DFT results

Compound	Symmetry	System	Theory	Formation energy [eV]
Zr4GeSb7	Pm	neutral Sb interstitial, 24-atom cell, from the pure elements	MACE-MPA-0 (machine-learned potential)	4.41